r2SCAN meta-GGA predicts that La₄RuZn (space group No. 15) has an interband ε_2 averaged over 800–2500 nm of 36.